We ran DD-r2SCAN on a Cd_C center in diamond (C) (net spin 3 μB at charge +1 and 2 μB at charge 0) (remark: such values missed their lab check) and found that its E_rel (q = +1, from the q = 0 geometry) is 0.13 eV, its S (q = +1, from the q = 0 geometry) is 2.2, its effective harmonic phonon energy of the q = +1 potential energy curve in the +1/0 configuration coordinate diagram is 59 meV, its E_rel (q = 0, from the q = +1 geometry) is 0.13 eV, its S (q = 0, from the q = +1 geometry) is 2.2 and its effective harmonic phonon energy of the q = 0 potential energy curve in the +1/0 configuration coordinate diagram is 60 meV.
When V_Ga-Ca_Ga in β-Ga2O3 (on the Ga site with 4 O neighbours at a mean 1.84 Å and the Ga site with 6 O neighbours at a mean 2.00 Å, net spin 2 μB at charge +2 and 1 μB at charge +1, in a metastable form at charge +2 and +1) is calculated with r2SCAN (remark: one charge is never the lowest (negative U); the same atoms are lower as another defect; may be a broken-symmetry spin state; one charge would lose its carrier to a band; from an extrapolated curve; such values missed their lab check), the E_rel (q = +2, from the q = +1 geometry) is 0.34 eV and the S (q = +2, from the q = +1 geometry) is 6.0.
We ran HISS on an Os_Sn center in rutile SnO2 (net spin 3 μB at charge +1 and 2 μB at charge 0) (remark: such values missed their lab check) and found that its E_rel (q = +1, from the q = 0 geometry) is 0.77 eV, its S (q = +1, from the q = 0 geometry) is 15, its effective harmonic phonon energy of the q = +1 potential energy curve in the +1/0 configuration coordinate diagram is 44 meV, its E_rel (q = 0, from the q = +1 geometry) is 0.77 eV, its S (q = 0, from the q = +1 geometry) is 15 and its effective harmonic phonon energy of the q = 0 potential energy curve in the +1/0 configuration coordinate diagram is 44 meV.
When interstitial H next to interstitial O in 4H-SiC [P63mc] (net spin 1 μB at charge 0 and 0 μB at charge -1, in a metastable form at charge -1) is calculated with HSE06 (remark: one charge is never the lowest (negative U); one charge would lose its carrier to a band; from an extrapolated curve; such values missed their lab check), the E_rel (q = -1, from the q = 0 geometry) is 0.42 eV and the S (q = -1, from the q = 0 geometry) is 9.2.
When Li_i-Zr_Si in quartz (SiO2) [P3221] (net spin 0 μB at charge +1 and 1 μB at charge 0) is calculated with HSE06 (remark: such values missed their lab check), the E_rel (q = +1, from the q = 0 geometry) is 1.26 eV, the S (q = +1, from the q = 0 geometry) is 34, the effective harmonic phonon energy of the q = +1 potential energy curve in the +1/0 configuration coordinate diagram is 30 meV, the E_rel (q = 0, from the q = +1 geometry) is 1.23 eV, the S (q = 0, from the q = +1 geometry) is 32 and the effective harmonic phonon energy of the q = 0 potential energy curve in the +1/0 configuration coordinate diagram is 31 meV.
When a Mn_Zr center in monoclinic ZrO2 (net spin 4 μB at charge -1 and 5 μB at charge -2) is calculated with HSE06 (remark: such values missed their lab check), the E_rel (q = -1, from the q = -2 geometry) is 1.43 eV, the S (q = -1, from the q = -2 geometry) is 31, the effective harmonic phonon energy of the q = -1 potential energy curve in the -1/-2 configuration coordinate diagram is 42 meV, the E_rel (q = -2, from the q = -1 geometry) is 1.62 eV, the S (q = -2, from the q = -1 geometry) is 42 and the effective harmonic phonon energy of the q = -2 potential energy curve in the -1/-2 configuration coordinate diagram is 34 meV.
When a Sn_Hf center in tetragonal HfSiO4 [I41/amd] (net spin 0 μB at charge 0 and 1 μB at charge -1) is calculated with r2SCAN (remark: one charge is never the lowest (negative U); such values missed their lab check), the E_rel (q = 0, from the q = -1 geometry) is 1.32 eV, the S (q = 0, from the q = -1 geometry) is 24, the effective harmonic phonon energy of the q = 0 potential energy curve in the 0/-1 configuration coordinate diagram is 49 meV, the E_rel (q = -1, from the q = 0 geometry) is 1.32 eV, the S (q = -1, from the q = 0 geometry) is 25 and the effective harmonic phonon energy of the q = -1 potential energy curve in the 0/-1 configuration coordinate diagram is 46 meV.
We ran r2SCAN on a H_i center in C-type Y2O3 (net spin 0 μB at charge +1 and 1 μB at charge 0) (remark: one charge is never the lowest (negative U); from an extrapolated curve; such values missed their lab check) and found that its E_rel (q = 0, from the q = +1 geometry) is 1.14 eV and its S (q = 0, from the q = +1 geometry) is 31.
We ran DD-r2SCAN on a N_O center in corundum (Al2O3) (net spin 0 μB at charge +3 and 1 μB at charge +2) (remark: it has rearranged away from the named sites; a lower electronic state was found; such values missed their lab check) and found that its E_rel (q = +3, from the q = +2 geometry) is 2.86 eV, its S (q = +3, from the q = +2 geometry) is 32, its effective harmonic phonon energy of the q = +3 potential energy curve in the +3/+2 configuration coordinate diagram is 88 meV, its E_rel (q = +2, from the q = +3 geometry) is 5.63 eV, its S (q = +2, from the q = +3 geometry) is 100 and its effective harmonic phonon energy of the q = +2 potential energy curve in the +3/+2 configuration coordinate diagram is 53 meV.
We ran DD-r2SCAN on a N_i center in cubic BN [F-43m] (net spin 1 μB at charge 0 and 0 μB at charge -1) (remark: such values missed their lab check) and found that its E_rel (q = 0, from the q = -1 geometry) is 0.63 eV, its S (q = 0, from the q = -1 geometry) is 5.3, its effective harmonic phonon energy of the q = 0 potential energy curve in the 0/-1 configuration coordinate diagram is 109 meV, its E_rel (q = -1, from the q = 0 geometry) is 0.76 eV, its S (q = -1, from the q = 0 geometry) is 6.4 and its effective harmonic phonon energy of the q = -1 potential energy curve in the 0/-1 configuration coordinate diagram is 111 meV.
When Li_Zn-Al_Ga in monoclinic InGaZnO4 [P2/m] (with its cations ordered, net spin 2 μB at charge +1 and 1 μB at charge 0) is calculated with HSE06 (remark: the pair isn't bound at some charges; from an extrapolated curve; such values missed their lab check), the E_rel (q = +1, from the q = 0 geometry) is 0.71 eV and the S (q = +1, from the q = 0 geometry) is 20.
When a Zr_Mg center in MgO (net spin 1 μB at charge +1 and 2 μB at charge 0) is calculated with HSE06 (remark: such values missed their lab check), the E_rel (q = +1, from the q = 0 geometry) is 1.25 eV, the S (q = +1, from the q = 0 geometry) is 16, the effective harmonic phonon energy of the q = +1 potential energy curve in the +1/0 configuration coordinate diagram is 76 meV, the effective harmonic phonon energy of the q = 0 potential energy curve in the +1/0 configuration coordinate diagram is 75 meV and the FWHM at 0 K of the luminescence from hole capture by a centre of charge 0 is 0.74 eV.
When Sr on Hf's site in HfZrO4 [Pc] (net spin 1 μB at charge +1 and 0 μB at charge 0) is calculated with HISS (remark: the same atoms are lower as another defect; such values missed their lab check), the E_rel (q = +1, from the q = 0 geometry) is 1.41 eV, the S (q = +1, from the q = 0 geometry) is 36, the effective harmonic phonon energy of the q = +1 potential energy curve in the +1/0 configuration coordinate diagram is 35 meV, the E_rel (q = 0, from the q = +1 geometry) is 1.53 eV, the S (q = 0, from the q = +1 geometry) is 38 and the effective harmonic phonon energy of the q = 0 potential energy curve in the +1/0 configuration coordinate diagram is 36 meV.
We ran DD-r2SCAN on V_O-V_O in monoclinic HfO2 (on the O site with 4 Hf neighbours at a mean 2.20 Å and the O site with 4 Hf neighbours at a mean 2.20 Å, net spin 0 μB at charge -2 and 1 μB at charge -3) (remark: the spin is unsure; a lower electronic state was found; such values missed their lab check) and found that its E_rel (q = -2, from the q = -3 geometry) is 0.59 eV, its S (q = -2, from the q = -3 geometry) is 14, its effective harmonic phonon energy of the q = -2 potential energy curve in the -2/-3 configuration coordinate diagram is 29 meV, its E_rel (q = -3, from the q = -2 geometry) is 0.55 eV, its S (q = -3, from the q = -2 geometry) is 13 and its effective harmonic phonon energy of the q = -3 potential energy curve in the -2/-3 configuration coordinate diagram is 28 meV.
When C on Si's site next to a vacancy of N in beta-Si3N4 [P63/m] (on the N site with 3 Si neighbours at a mean 1.73 Å, net spin 1 μB at charge 0 and 0 μB at charge -1, in a metastable form at charge -1) is calculated with r2SCAN (remark: such values missed their lab check), the E_rel (q = 0, from the q = -1 geometry) is 1.64 eV, the S (q = 0, from the q = -1 geometry) is 37, the effective harmonic phonon energy of the q = 0 potential energy curve in the 0/-1 configuration coordinate diagram is 40 meV, the E_rel (q = -1, from the q = 0 geometry) is 1.19 eV, the S (q = -1, from the q = 0 geometry) is 25 and the effective harmonic phonon energy of the q = -1 potential energy curve in the 0/-1 configuration coordinate diagram is 42 meV.
When a H_i center in ZnSe (net spin 0 μB at charge +1 and 1 μB at charge 0) is calculated with HSE06 (remark: a lower electronic state was found; one charge is never the lowest (negative U); from an extrapolated curve; such values missed their lab check), the E_rel (q = 0, from the q = +1 geometry) is 1.38 eV.
When a Ni_Ti center in anatase TiO2 (net spin 1 μB at charge +1 and 0 μB at charge 0) is calculated with HISS (remark: the same atoms are lower as another defect; a lower electronic state was found; such values missed their lab check), the E_rel (q = +1, from the q = 0 geometry) is 1.47 eV, the S (q = +1, from the q = 0 geometry) is 37, the effective harmonic phonon energy of the q = +1 potential energy curve in the +1/0 configuration coordinate diagram is 36 meV, the E_rel (q = 0, from the q = +1 geometry) is 1.48 eV, the S (q = 0, from the q = +1 geometry) is 29 and the effective harmonic phonon energy of the q = 0 potential energy curve in the +1/0 configuration coordinate diagram is 47 meV.
When Ge_Si-Au_Si in Si (net spin 3 μB at charge 0 and 2 μB at charge -1, in a metastable form at charge -1) is calculated with HISS (remark: the spin is unsure; the pair isn't bound at some charges; such values missed their lab check), the E_rel (q = 0, from the q = -1 geometry) is 0.18 eV, the S (q = 0, from the q = -1 geometry) is 11, the effective harmonic phonon energy of the q = 0 potential energy curve in the 0/-1 configuration coordinate diagram is 16 meV, the E_rel (q = -1, from the q = 0 geometry) is 0.16 eV, the S (q = -1, from the q = 0 geometry) is 11 and the effective harmonic phonon energy of the q = -1 potential energy curve in the 0/-1 configuration coordinate diagram is 15 meV.
When V_N-Ca_Al in AlN (net spin 1 μB at charge -1 and 0 μB at charge -2) is calculated with DD-r2SCAN (remark: a lower electronic state was found; such values missed their lab check), the E_rel (q = -1, from the q = -2 geometry) is 0.78 eV, the S (q = -1, from the q = -2 geometry) is 22, the effective harmonic phonon energy of the q = -1 potential energy curve in the -1/-2 configuration coordinate diagram is 29 meV, the E_rel (q = -2, from the q = -1 geometry) is 0.73 eV, the S (q = -2, from the q = -1 geometry) is 16 and the effective harmonic phonon energy of the q = -2 potential energy curve in the -1/-2 configuration coordinate diagram is 37 meV.
When a Cr_Ge center in rutile GeO2 [P42/mnm] (net spin 1 μB at charge +1 and 2 μB at charge 0) is calculated with HISS (remark: a lower electronic state was found; such values missed their lab check), the E_rel (q = +1, from the q = 0 geometry) is 0.83 eV, the S (q = +1, from the q = 0 geometry) is 11, the effective harmonic phonon energy of the q = +1 potential energy curve in the +1/0 configuration coordinate diagram is 68 meV, the E_rel (q = 0, from the q = +1 geometry) is 0.88 eV, the S (q = 0, from the q = +1 geometry) is 11 and the effective harmonic phonon energy of the q = 0 potential energy curve in the +1/0 configuration coordinate diagram is 70 meV.
We ran r2SCAN with HSE06 band edges on a Ru_Ga center in cubic ordered Ga0.875Al0.125As [F-43m] (an ordered alloy, on the 4a site with 4 As neighbours at a mean 2.46 Å) (remark: unreliable, as a larger cell changes the relaxation energy greatly) and found that its relaxation energy for electron capture in charge state +1 is 0.14 eV and its average vibrational quantum for electron capture by a centre of charge +1 is 23 meV.
When an Au_Ga center in CuAu-type In0.5Ga0.5As (net spin 0 μB at charge 0 and 1 μB at charge -1) is calculated with HSE06 (remark: the spin is unsure; such values missed their lab check), the E_rel (q = 0, from the q = -1 geometry) is 0.08 eV, the S (q = 0, from the q = -1 geometry) is 6.2, the effective harmonic phonon energy of the q = 0 potential energy curve in the 0/-1 configuration coordinate diagram is 11 meV, the E_rel (q = -1, from the q = 0 geometry) is 0.09 eV, the S (q = -1, from the q = 0 geometry) is 6.6 and the effective harmonic phonon energy of the q = -1 potential energy curve in the 0/-1 configuration coordinate diagram is 11 meV.
When vanadium (V, which isn't a vacancy) on Al's site in zinc-blende AlAs [F-43m] (net spin 2 μB at charge 0 and 3 μB at charge -1) is calculated with DD-r2SCAN (remark: such values missed their lab check), the E_rel (q = 0, from the q = -1 geometry) is 0.22 eV, the S (q = 0, from the q = -1 geometry) is 11, the effective harmonic phonon energy of the q = 0 potential energy curve in the 0/-1 configuration coordinate diagram is 18 meV, the E_rel (q = -1, from the q = 0 geometry) is 0.20 eV, the S (q = -1, from the q = 0 geometry) is 11 and the effective harmonic phonon energy of the q = -1 potential energy curve in the 0/-1 configuration coordinate diagram is 17 meV.
We ran r2SCAN on In_Ge-Ga_Ge in Ge (net spin 1 μB at charge -1 and 0 μB at charge -2) (remark: a lower electronic state was found; the pair isn't bound at some charges; such values missed their lab check) and found that its E_rel (q = -2, from the q = -1 geometry) is 0.12 eV.